First-principles data

## MgSiO3 post-perovskite in Cmcm, +2.4% uniaxial strain along [100], other dimensions held
r²SCAN results
CBM effective mass: 0.38 m_0

## trigonal HfBaN₂O₈ in P-3
GGA-PBEsol results
remark: doubtful
CBM effective mass: 3.28 m_0

## rhombohedral Li₇TaO₆ (lithium tantalum oxide) in R3, -0.5% equibiaxial strain in (10-10)
GGA-PBEsol results
remark: doubtful
CBM effective mass: 2.39 m_0

## monoclinic YSc₂Al₂N₅ (yttrium scandium aluminum nitride) in C2/m, +0.5% equibiaxial strain in (001)
r²SCAN results
CBM effective mass: 0.41 m_0

## monoclinic ordered Al₂Te₀.₅Se₂.₅ in C2
GGA-PBEsol results
CBM effective mass: 0.09 m_0

## monoclinic ordered YTa₀.₅Nb₀.₅O₄ in P2
optB88-vdW results
CBM effective mass: 3.55 m_0

## tetragonal AlAgSiTe₄ in I-4, +2.4% uniaxial deformation along [001]
LAK results
CBM effective mass: 0.57 m_0

## Sc4In3N7 in I4/mmm, I4/mmm order with 57% unlike pairs
vdW-DF-C09 results
CBM effective mass: 0.29 m_0

## orthorhombic GaBN₂ in Aem2
r2SCAN+rVV10 results
CBM effective mass: 0.51 m_0

## monoclinic B₂SbAs in Cm
HSE12s results
remark: doubtful
CBM effective mass: 0.32 m_0

## tetragonal ZnAl₂SnN₄ (zinc aluminum tin nitride) in I-42m
optPBE-vdW results
CBM effective mass: 0.19 m_0

## chalcostibite CuSbS₂, at a pressure of 1.5 GPa
HSE06 results
remark: doubtful
CBM effective mass: 0.36 m_0

## tetragonal Rb₃AlF₆ (rubidium aluminum fluoride) in I4/m
rMS-RPBEl results
CBM effective mass: 0.51 m_0

## orthorhombic CaZrSe₃ (calcium zirconium selenide) in Pnma
LDA results
remark: doubtful: the gap is so narrow that the bands may be inverted
CBM effective mass: 0.56 m_0

## orthorhombic GaAlS₂Se in Cmc2₁
mTASK results
remark: doubtful
CBM effective mass: 0.46 m_0

## orthorhombic Ba₂ZnS₃ (barium zinc sulfide) in Pnma, -0.8% equibiaxial strain in (001)
optB88-vdW results
CBM effective mass: 0.54 m_0